At the DFT-r2SCAN level, Cr5Pt3 (Cmmm) shows an avg. Bader charge (Cr) of 0.76 e and an avg. Bader charge (Pt) of -1.27 e. At the DFT-r2SCAN level, In2CrTeO8 (No. 65) shows a slope of E_g versus pressure of 0.1 meV/GPa, a theoretical change in band gap per unit volumetric strain of -0.01 eV, a theoretical direct-gap volume deformation potential a_V of -0.05 eV, a d ln M/d ln V of 0.59 and a hydrostatic bulk modulus of 183 GPa. According to DFT-r2SCAN, TiPd5Al (No. 123) has an elastic stiffness C11 of 245 GPa, an elastic stiffness C12 of 129 GPa, an elastic stiffness C13 of 137 GPa, an elastic stiffness C33 of 229 GPa, an elastic stiffness C44 of 87.4 GPa and an elastic stiffness C66 of 94.2 GPa. According to DFT-r2SCAN, NiRhSi (No. 129) has a real part of the dielectric function at 633 nm of 6.2 and an imaginary part of the dielectric function at 633 nm of 17. According to r2SCAN+rVV10, Rb2PtCl4 (P4/mmm) has a cohesion energy calculated with SO coupling of 3.38 eV/atom. According to r2SCAN+rVV10, C24H12Br2O6 (No. 2) has a C 2p PDOS per atom integrated over occupied states of 2.7, an occupied C 2p band center relative to the valence band maximum of -5.22 eV, a H 1s PDOS per atom integrated over occupied states of 0.7, an occupied H 1s band center relative to the valence band maximum of -7.16 eV, an O 2p PDOS per atom integrated over occupied states of 4.1 and an occupied O 2p band center relative to the valence band maximum of -5.83 eV. At the r2SCAN+rVV10 level, Li2PbThTe4 (No. 10) shows a m_e*[010] of 0.47 m₀, an electron effective mass along [101] of 0.50 m₀ and an electron effective mass at 2° from [10−1] of 8.8 m₀. At the r2SCAN+rVV10 level, Rb3Ce2ThS6 (C2/m) shows a N(E_F) of 0.62 per eV per atom. At the DFT-r2SCAN level, Ba2NiCuZn6 (No. 225) shows a free-carrier plasma frequency of 3.76 eV, a Fermi velocity v_F (rms) of 4.60 ×10⁵ m/s and a figure of merit ρ_0λ of 17.2 ×10⁻¹⁶ Ω m². At the r2SCAN+U level, Y2CrRuO7 (Imma) shows a product of resistivity and electron mean free path along the least favourable axis of 93.2 ×10⁻¹⁶ Ω m² and a transport spin polarisation of 100 %. According to r2SCAN shifted to the HSE06 gap, Ba(SH)2 (No. 62) has a direct-transition absorption onset at α = 1 × 10⁴ cm⁻¹ of 4.77 eV, a theoretical absorption threshold measured from the band-gap energy of 0.31 eV, a direct-transition absorption onset at α = 10 × 10⁴ cm⁻¹ of 5.23 eV, an α at 589 nm (direct transitions only) of 0.00 per μm and an ideal solar conversion efficiency of a 0.5 micron thick PV cell without phonon-assisted absorption of 0.0 %. At the DFT-r2SCAN level, HfPdAu4 (C2/m) shows an avg. Bader vol. (Hf) of 12.7 Å3, an avg. Bader vol. (Pd) of 16.3 Å3 and an avg. Bader vol. (Au) of 18.7 Å3. At the DFT-r2SCAN level, Ta2MoMn (No. 225) shows a μ_0M_s of 0.12 T and a spin polarization ratio at the Fermi level of -54 %. At the DFT-HSE06 level, InV4Se8 (No. 166) shows a theoretical VBM–CBM gap of 0.12 eV. According to DFT-r2SCAN, Sc5Zr (No. 8) has a Sc 3d contribution to N(E_F) in states per eV per Sc atom of 0.73 and a Zr 4d contribution to N(E_F) in states per eV per Zr atom of 0.90. According to r2SCAN+rVV10, vacancy-ordered double perovskite Rb2TiCl6 has a shortest Ti–Cl distance of 2.35 angstrom and a shortest Rb–Cl distance of 3.48 angstrom.